crystal, symmetry, functional, result
orthorhombic AgBa3F7, Cmcm, r2SCAN meta-GGA, V/N 17.7 Å3/atom
rhombohedral TmNd3Na4S8, R-3m, r2SCAN meta-GGA, V/N 23.8 Å3/atom
Nb9Ni4Si, I4/mcm, r2SCAN meta-GGA, density of states at the Fermi level 0.93 per eV per atom
monoclinic Ni2GeF8, C2/m, r²SCAN+U, net spin moment 0.00 Bohr magnetons per atom
orthorhombic Nd3B2N4, Immm, r2SCAN meta-GGA, neodymium 5d density of states at the Fermi energy per eV per neodymium atom 0.21; boron 2p density of states at the Fermi energy per eV per boron atom 0.066; nitrogen 2p density of states at the Fermi energy per eV per nitrogen atom 0.043
Cu5Ge2, R-3m, r2SCAN meta-GGA, copper 3d density of states at the Fermi energy per eV per copper atom 0.13; germanium 4s density of states at the Fermi energy per eV per germanium atom 0.063; germanium 4p density of states at the Fermi energy per eV per germanium atom 0.52
cubic Hg4K3F12, Im-3, r2SCAN meta-GGA, color coordinate L* 22; redness (a*) -7; b* coordinate in CIELAB colour space 0.00; C*_ab 7
TlPdPuS3, Cmcm, r2SCAN meta-GGA, density of states at the Fermi level 0.21 per eV per atom
triclinic VNpLiO6, P-1, r2SCAN meta-GGA, theoretical direct gap E_g^dir 1.25 eV; theoretical band gap in the presence of spin-orbit coupling 0.95 eV
Ba5Sr2Ca, Pmc21, r2SCAN meta-GGA, closest Ba–Ca contact distance 4.17 Å; closest Ba–Sr contact distance 4.22 Å
tetragonal GdKTe4, P4/nbm, r²SCAN+rVV10, average spin moment per Gd atom including induced moments 7 Bohr magnetons
triclinic Mo2ZnCuO8, P1, r²SCAN shifted to the HSE06 gap, refractive index n for 589 nm light polarised at 32° to the c axis 1.94; 589 nm refractive index along an indicatrix axis inclined at 37° to b 1.97; refractive index for 589 nm light polarised at an angle of 41° to the a-axis 1.98
rhombohedral Zr2PS2, R-3m, r²SCAN+rVV10, bulk elastic modulus 52 GPa
orthorhombic Ni2Mo, Cmcm, r2SCAN meta-GGA, 11 component of the elastic stiffness tensor in Voigt notation 426 GPa; 12 component of the elastic stiffness tensor in Voigt notation 193 GPa; 13 component of the elastic stiffness tensor in Voigt notation 173 GPa; 22 component of the elastic stiffness tensor in Voigt notation 413 GPa; 23 component of the elastic stiffness tensor in Voigt notation 159 GPa; 33 component of the elastic stiffness tensor in Voigt notation 432 GPa
rhombohedral AcGa3B4O12, R32, HSE06 hybrid DFT, theoretical direct gap E_g^dir 6.24 eV; theoretical band gap in the presence of spin-orbit coupling 6.20 eV; theoretical minimum direct band gap with spin-orbit coupling 6.20 eV
trigonal CdMgSeS, P3m1, r²SCAN+rVV10, density of states effective mass for electrons 0.20 m0; effective density of states at the conduction band edge at 300 K 2.2e+18 per cm³; energy distance from the lowest conduction band to the next 1.97 eV; effective mass of a hole (m*_h) 1.6 m0; effective hole mass for density of states calculations 2.6 m0; VB effective density of states at 300 K 1e+20 per cm³